| compound | symmetry | method | result |
|---|---|---|---|
| Cd1 N2 Sr2 | I4/mmm | r²SCAN+rVV10 | theoretical smallest direct band-gap energy Eg,dir 0.93 eV |
| HgSnCl3 | C2/m | DFT-HSE06 | theoretical smallest direct band-gap energy Eg,dir 3.11 eV |
| stannite-type CuZn2GaSe4 | - | DFT-HSE06 | theoretical smallest direct band-gap energy Eg,dir 1.76 eV; ρ_calc 5.31 g/cm^3 |
| O3-lithium chromite | - | DFT-HSE06 | theoretical smallest direct band-gap energy Eg,dir 5.03 eV; ρ_calc 4.35 g/cm^3 |